| Compound | Symmetry | System | Functional | Remark | Result |
|---|---|---|---|---|---|
| triclinic Cs2Mg(H2P2O7)2·2H2O | P-1, #2 | hole-type charge carriers | r²SCAN + spin-orbit coupling | The holes are so heavy that they may hop rather than move in bands, which the calculation assumes | Seebeck coefficient at 900 K (doping 1e+18 per cm³) 838 μV/K; Seebeck coefficient at 900 K (doping 1e+19 per cm³) 639 μV/K; Seebeck coefficient at 900 K (doping 1e+20 per cm³) 441 μV/K; Seebeck coefficient at 900 K (doping 1e+21 per cm³) 242 μV/K |
| fibrous red P | P-1, #2 | calculated at 600 K | r²SCAN+rVV10 | - | median free path (heat carriers) 16 nm; median speed (heat carriers) 2.9 km/s; median lifetime (heat carriers) 5.2 ps |